## ScWF6 [Fm-3m, cubic]
DFT-PBEsol results
remark: without LO-TO splitting
maximum zone-center phonon frequency (no LO-TO splitting): 598 cm⁻¹

## MgCo2O3 [C2/m, monoclinic]
PET-OMat-S (machine-learned potential) results
remark: without LO-TO splitting
maximum zone-center phonon frequency (no LO-TO splitting): 521 cm⁻¹

## AgCuAl4 [C2/m, monoclinic]
PET-OMat-S (machine-learned potential) results
remark: without LO-TO splitting
maximum zone-center phonon frequency (no LO-TO splitting): 330 cm⁻¹

## AsAl2CNO [R-3m]
MACE-MPA-0+D3(BJ) (machine-learned potential) results
remark: without LO-TO splitting
maximum zone-center phonon frequency (no LO-TO splitting): 733 cm⁻¹

## MoNi3 [P6_3/mmc, hexagonal]
EAM (force field) results
remark: without LO-TO splitting
maximum zone-center phonon frequency (no LO-TO splitting): 288 cm⁻¹

## C6H2Cl2O4 [P2_1/c, monoclinic], at 3 GPa
rVV10 results
remark: without LO-TO splitting
maximum zone-center phonon frequency (no LO-TO splitting): 3001 cm⁻¹

## B3Al4As6P [Imm2]
PET-OMAD-S (machine-learned potential) results
remark: without LO-TO splitting
maximum zone-center phonon frequency (no LO-TO splitting): 630 cm⁻¹

## ScHTeSe [Cmc2_1, orthorhombic]
MACE-MPA-0+D3(BJ) (machine-learned potential) results
remark: doubtful: it relaxed to a cell whose proportions differ from the given one's by over 8%; without LO-TO splitting
maximum zone-center phonon frequency (no LO-TO splitting): 1826 cm⁻¹

## Co3Bi [I4/mmm, tetragonal]
PET-OMat-S (machine-learned potential) results
remark: without LO-TO splitting
maximum zone-center phonon frequency (no LO-TO splitting): 219 cm⁻¹

## TiCuFeAl [F-43m, cubic]
PET-OMat-S (machine-learned potential) results
remark: without LO-TO splitting
maximum zone-center phonon frequency (no LO-TO splitting): 305 cm⁻¹

## Na2CuCl3 [I4/mmm, tetragonal]
MACE-MPA-0 (machine-learned potential) results
remark: without LO-TO splitting
maximum zone-center phonon frequency (no LO-TO splitting): 242 cm⁻¹

## Ag7Au2 [I4/mmm]
EAM (force field) results
remark: without LO-TO splitting
maximum zone-center phonon frequency (no LO-TO splitting): 166 cm⁻¹

## Sn2HgBi2 [I4/mmm, tetragonal]
DFT-PBEsol results
remark: without LO-TO splitting
maximum zone-center phonon frequency (no LO-TO splitting): 130 cm⁻¹

## Mn2AlPt [P4/mmm]
DFT-HSE06 results
remark: not the ground state; without LO-TO splitting
maximum zone-center phonon frequency (no LO-TO splitting): 304 cm⁻¹

## Ge3Si [P2_1/m, monoclinic], -1% biaxial strain in the (001) plane
DFT (LDA) results
remark: without LO-TO splitting
maximum zone-center phonon frequency (no LO-TO splitting): 486 cm⁻¹

## BaTiPb2O6 [F-43m]
SevenNet-0 (machine-learned potential) results
remark: without LO-TO splitting
maximum zone-center phonon frequency (no LO-TO splitting): 711 cm⁻¹

## NaSrPbNbO6 [F-43m, cubic]
DFT-PBEsol results
remark: without LO-TO splitting
maximum zone-center phonon frequency (no LO-TO splitting): 839 cm⁻¹

## Mg4SSeTe2 [P-4m2, tetragonal]
DFT-PBEsol results
remark: without LO-TO splitting
maximum zone-center phonon frequency (no LO-TO splitting): 326 cm⁻¹

## TiWGe [P4/nmm, tetragonal]
PET-OMat-S (machine-learned potential) results
remark: without LO-TO splitting
maximum zone-center phonon frequency (no LO-TO splitting): 271 cm⁻¹

## Mo2SSe3 [P3m1, trigonal], +3% biaxial strain in the (0001) plane, other dimensions held
r²SCAN+D3(BJ) results
remark: without LO-TO splitting
maximum zone-center phonon frequency (no LO-TO splitting): 424 cm⁻¹

## Pt5CuSi [P4/mmm, tetragonal]
SG4 results
remark: without LO-TO splitting
maximum zone-center phonon frequency (no LO-TO splitting): 398 cm⁻¹

## CaLaCu2Si4 [Amm2, orthorhombic]
PET-OMat-S (machine-learned potential) results
remark: without LO-TO splitting
maximum zone-center phonon frequency (no LO-TO splitting): 395 cm⁻¹

## W2Mo2CrC5 [Amm2]
PET-OMat-S (machine-learned potential) results
remark: without LO-TO splitting
maximum zone-center phonon frequency (no LO-TO splitting): 666 cm⁻¹

## CaBePH [P3m1, trigonal]
SevenNet-0 (machine-learned potential) results
remark: without LO-TO splitting
maximum zone-center phonon frequency (no LO-TO splitting): 1368 cm⁻¹

## Nb3CoNi2Si3 [P3m1, trigonal]
SevenNet-0 (machine-learned potential) results
remark: without LO-TO splitting
maximum zone-center phonon frequency (no LO-TO splitting): 333 cm⁻¹

## Ni3Zn3Ga2 [Pmmm, orthorhombic]
MACE-MPA-0 (machine-learned potential) results
remark: without LO-TO splitting
maximum zone-center phonon frequency (no LO-TO splitting): 225 cm⁻¹

## Ca2WTiO6 [C2/m, monoclinic]
DFT-PBEsol results
remark: without LO-TO splitting
maximum zone-center phonon frequency (no LO-TO splitting): 765 cm⁻¹

## La2SnO2 [I4/mmm, tetragonal]
DFT-HSE06 results
remark: without LO-TO splitting
maximum zone-center phonon frequency (no LO-TO splitting): 459 cm⁻¹

## Cu3BS4 [I-42m, tetragonal]
PET-OMat-S (machine-learned potential) results
remark: without LO-TO splitting
maximum zone-center phonon frequency (no LO-TO splitting): 590 cm⁻¹

## Ga6PSb5 [Pmmm, orthorhombic]
DFT-PBEsol results
remark: without LO-TO splitting
maximum zone-center phonon frequency (no LO-TO splitting): 148 cm⁻¹

## Ag2MgSnSe2Te2 [C2, monoclinic]
PET-OMat-S (machine-learned potential) results
remark: without LO-TO splitting
maximum zone-center phonon frequency (no LO-TO splitting): 259 cm⁻¹

## LiIBr2 [R-3m, rhombohedral]
PET-OMat-S (machine-learned potential) results
remark: without LO-TO splitting
maximum zone-center phonon frequency (no LO-TO splitting): 205 cm⁻¹